Calculated properties

Eu(OH)Cl·2H2O (P21) was studied in r2SCAN+rVV10 (remark: the magnetic order is undecided), where its magnetic moment equals 0.7 μB/atom.